Simulation summary

Compound & Symmetry & Functional & Result \\
\hline
CsKZnSn & P21/m & r²SCAN & Cs 5p electron count per atom (filled states) 6.0; DOS-weighted average of E − E_VBM over occupied Cs 5p states -10.42 eV; K 3p electron count per atom (filled states) 6.0; DOS-weighted average of E − E_VBM over occupied K 3p states -15.51 eV; Zn 3d electron count per atom (filled states) 10; DOS-weighted average of E − E_VBM over occupied Zn 3d states -7.37 eV \\
Ni5InSb & P4/mmm & r²SCAN & Ni 3d electron count per atom (filled states) 8.9; occupied Ni 3d band centre relative to E_F -1.67 eV; In 5s electron count per atom (filled states) 1.3; occupied In 5s band centre relative to E_F -6.85 eV; In 5p electron count per atom (filled states) 2.5; occupied In 5p band centre relative to E_F -3.89 eV \\
Sc5Ni2Ge & I4/mcm & r²SCAN & Sc 3d electron count per atom (filled states) 1.9; occupied Sc 3d band centre relative to E_F -1.62 eV; Ni 3d electron count per atom (filled states) 8.9; occupied Ni 3d band centre relative to E_F -2.18 eV; Ge 4s electron count per atom (filled states) 1.5; occupied Ge 4s band centre relative to E_F -8.71 eV \\
Ag2AlSnSe4 & I-4 & r²SCAN+rVV10 & Ag 4d electron count per atom (filled states) 9.8; occupied Ag 4d band centre relative to E_F -4.10 eV; Al 3p electron count per atom (filled states) 1.7; Sn 5s electron count per atom (filled states) 1.7; occupied Sn 5s band centre relative to E_F -6.97 eV; Sn 5p electron count per atom (filled states) 1.8 \\
KAg3VSe4 & P-43m & r²SCAN+rVV10 & Se 4p electron count per atom (filled states) 4.8; occupied Se 4p band centre relative to E_F -3.43 eV \\
NH4AmHP3O10 & P-1 & r²SCAN+rVV10 & Am 5f electron count per atom (filled states) 6.2; DOS-weighted average of E − E_VBM over occupied Am 5f states -0.41 eV; P 3p electron count per atom (filled states) 1.0; DOS-weighted average of E − E_VBM over occupied P 3p states -6.99 eV; O 2p electron count per atom (filled states) 4.9; DOS-weighted average of E − E_VBM over occupied O 2p states -4.67 eV \\
Ba2RhRuO6 & C2/m & r²SCAN & Ba 5p electron count per atom (filled states) 5.9; DOS-weighted average of E − E_VBM over occupied Ba 5p states -11.87 eV; Rh 4d electron count per atom (filled states) 7.2; DOS-weighted average of E − E_VBM over occupied Rh 4d states -3.17 eV; Ru 4d electron count per atom (filled states) 5.7; DOS-weighted average of E − E_VBM over occupied Ru 4d states -4.57 eV \\
Rb2CrI6 & Fm-3m & r²SCAN+U+rVV10 & Rb 4p electron count per atom (filled states) 6.0; occupied Rb 4p band centre relative to E_F -10.19 eV; Cr 3d electron count per atom (filled states) 4.7; occupied Cr 3d band centre relative to E_F -2.11 eV; I 5p electron count per atom (filled states) 5.4; occupied I 5p band centre relative to E_F -1.53 eV \\
BiHfSbO6 & P-31c & r²SCAN & Sb 5s electron count per atom (filled states) 0.7; DOS-weighted average of E − E_VBM over occupied Sb 5s states -8.26 eV; Sb 5p electron count per atom (filled states) 1.0; DOS-weighted average of E − E_VBM over occupied Sb 5p states -5.16 eV; O 2p electron count per atom (filled states) 5.0; DOS-weighted average of E − E_VBM over occupied O 2p states -2.98 eV \\
BaAgPoF & P4/nmm & r²SCAN+rVV10 & F 2p electron count per atom (filled states) 5.7; DOS-weighted average of E − E_VBM over occupied F 2p states -5.64 eV \\
CaPd4ZnSb2 & R-3m & r²SCAN & Sb 5p electron count per atom (filled states) 3.8; occupied Sb 5p band centre relative to E_F -3.53 eV \\
Sr2Rh4InBi3 & P-4m2 & r²SCAN & Rh 4d electron count per atom (filled states) 8.6; occupied Rh 4d band centre relative to E_F -2.21 eV; In 5s electron count per atom (filled states) 1.3; occupied In 5s band centre relative to E_F -5.86 eV; In 5p electron count per atom (filled states) 2.1; occupied In 5p band centre relative to E_F -2.80 eV \\
SrAsO3 & Cm & r²SCAN & As 4s electron count per atom (filled states) 0.9; DOS-weighted average of E − E_VBM over occupied As 4s states -7.86 eV; As 4p electron count per atom (filled states) 1.5; DOS-weighted average of E − E_VBM over occupied As 4p states -4.60 eV; O 2p electron count per atom (filled states) 5.1; DOS-weighted average of E − E_VBM over occupied O 2p states -3.07 eV \\
Sr2Ir3InGa4 & P-4m2 & r²SCAN & Ga 4s electron count per atom (filled states) 1.2; occupied Ga 4s band centre relative to E_F -6.78 eV; Ga 4p electron count per atom (filled states) 2.2; occupied Ga 4p band centre relative to E_F -3.26 eV \\
Ca2AgZn4Ge3 & P-4m2 & r²SCAN & Ge 4p electron count per atom (filled states) 4.1; occupied Ge 4p band centre relative to E_F -2.97 eV \\
Lu5Re2C7 & Cmmm & r²SCAN & Lu 5d electron count per atom (filled states) 2.1; occupied Lu 5d band centre relative to E_F -3.84 eV; Lu 4f electron count per atom (filled states) 14; occupied Lu 4f band centre relative to E_F -4.34 eV; Re 5d electron count per atom (filled states) 5.5; occupied Re 5d band centre relative to E_F -3.60 eV \\